DFT results

[LAK on r2SCAN geometries] a-InZnO (In:Zn = 1:2), O atom (bonded to 3 In and 1 Zn; to 2 In and 2 Zn without the defect; 1.91 Å from the defect) at an O vacancy holding one H (charge +1; as H on metal; the missing O was bonded to 1 In and 3 Zn; nearest metals Zn at 1.7 Å, In at 1.9 Å, Zn at 2.2 Å, Zn at 2.7 Å and In at 3.3 Å) (remark: such values missed their lab check; a learned potential made the glass): quadrupole coupling C_Q of ¹⁷O = 2.67 MHz
[r2SCAN meta-GGA] amorphous In-Ga-Zn oxide (In:Ga:Zn = 3:2:1), O atom (bonded to 1 Ga and 2 Zn; 3.32 Å from the defect) at an O vacancy holding two H (charge 0; as two H on metals; the missing O was bonded to 2 In and 1 Ga; nearest metals Ga at 2.0 Å, In at 2.0 Å, In at 2.2 Å, Ga at 3.2 Å and Ga at 3.4 Å) (remark: such values missed their lab check; a learned potential made the glass): quadrupole coupling C_Q of ¹⁷O = 5.27 MHz, field-gradient asymmetry η = 0.52
[LAK on r2SCAN geometries] a-In–Ga–Zn–O with cation ratio In:Ga:Zn = 10:1:1, O atom (bonded to 4 In; 2.90 Å from the defect) at two interstitial H from a split H2 (charge 0; as one H on metal and a hydroxyl; the metals nearest to either H are In at 1.9 Å, In at 2.0 Å, In at 2.5 Å, In at 2.6 Å and In at 2.7 Å) (remark: such values missed their lab check; a learned potential made the glass): quadrupole coupling C_Q of ¹⁷O = 3.52 MHz
[LAK on r2SCAN geometries] amorphous InGaZnO4 of low density (5.24 g/cm³), O atom (bonded to 2 In and 1 Zn; 2.79 Å from the defect) at an O vacancy with one H 3.1 Å away (charge -1; as H on metal; the missing O was bonded to 1 In, 2 Ga and 1 Zn; the metals nearest to the vacant site are Zn at 1.6 Å, In at 2.0 Å, Ga at 2.3 Å, In at 3.2 Å and Ga at 3.4 Å) (remark: such values missed their lab check; a learned potential made the glass; it may ionize in a larger cell; metals trap two of the electrons, and in HSE06 such forms are almost never as stable as charge +1): quadrupole coupling C_Q of ¹⁷O = 3.98 MHz
[LAK on r2SCAN geometries] a-InGaO (In:Ga = 1:5), O atom (bonded to 3 Ga; 3.69 Å from the defect) at an O vacancy (charge 0; the missing O was bonded to 1 In and 2 Ga; nearest metals Ga at 1.3 Å, Ga at 1.8 Å, In at 2.4 Å, Ga at 3.3 Å and Ga at 3.6 Å) (remark: such values missed their lab check; a learned potential made the glass): quadrupole coupling C_Q of ¹⁷O = 5.08 MHz
[HSE06 on r2SCAN geometries] a-In–Ga–Zn–O with cation ratio In:Ga:Zn = 1:3:6, O atom (bonded to 1 Ga and 2 Zn at 1.81 to 1.94 Å), quenched, defect-free, sample ID 5 (remark: such values missed their lab check; a learned potential made the glass): quadrupole coupling C_Q of ¹⁷O = 5.59 MHz
[HSE06 on r2SCAN geometries] a-InZnO (In:Zn = 2:1), O atom (bonded to 4 In; 3.07 Å from the defect) at interstitial H (charge -1; as a hydroxyl; nearest metals Zn at 2.4 Å, Zn at 2.5 Å, In at 2.7 Å, In at 2.8 Å and In at 3.0 Å) (remark: such values missed their lab check; a learned potential made the glass; metals trap two of the electrons, and in HSE06 such forms are almost never as stable as charge +1; includes a lasting rearrangement of the glass): quadrupole coupling C_Q of ¹⁷O = -1.85 MHz
[LAK on r2SCAN geometries] a-GaZnO (Ga:Zn = 1:1), O atom (bonded to 3 Ga; 3.72 Å from the defect) at an O vacancy holding one H (charge +1; as H on metal; the missing O was bonded to 2 Ga and 1 Zn; nearest metals Zn at 1.9 Å, Ga at 2.0 Å, Ga at 3.1 Å, Zn at 3.3 Å and Zn at 3.5 Å) (remark: such values missed their lab check; a learned potential made the glass): quadrupole coupling C_Q of ¹⁷O = 4.21 MHz